Within Boltzmann transport at a constant relaxation time (r²SCAN's bands fitted to HSE06's, with spin-orbit coupling), rutile SnO₂ is found to have a thermoelectric power factor (PF) anisotropy ratio, best/worst axis, with electron doping optimized for the best axis (T = 600 K) of 1.2, a peak σS² along the most favourable axis relative to σS² along the least favourable axis at equal p-type doping (600 K) of 1.2 and a Nv*K* at 600 K for a hole density of 10²¹ cm⁻³ of 0.8.